Computed values

compound & functional & cell volume per atom [Å³/atom] \\
\hline
2H-WTe$_2$ & rev-vdW-DF2 & 25.5 \\